Calculated properties

monoclinic HgAgCuSiS4 (#7) by HSE -> energy of mixing from Cu2HgSiS4 and Ag2HgSiS4 in the Pmn21 structure 4.411 meV/atom